Simulation summary

compound  system  functional  remark  relative energy of substitutional N, referenced to the most stable N state there [eV]
N diffusion along the coincidence interface of Ru(0001) with N-terminated WC-type TaN(0001)  lattices matched 16:13 by surface cells, in-plane rotation 13.9°, TaN lattice strained to fit by 2.2% and 2.2%  RPBE  the same calculation in r2SCAN missed its lab check; an idealized interface  0.00